MnTiSe4 (C2/m), atomically thin sheet, 2-layer slab by r²SCAN+rVV10 -> mean distance to the nearest neighbour 2.504 Å, height between the outermost atoms 9.119 Å, mean spacing of the layers 6.095 Å
FeSbSe (P2_1/c), (001) surface plane, film 11.3 angstroms in thickness by DFT (r2SCAN) (remark: doubtful) -> mean distance to the nearest neighbour 2.431 Å, distance between the film's outermost nuclei 10.60 Å, shortest distance between two atoms 2.345 Å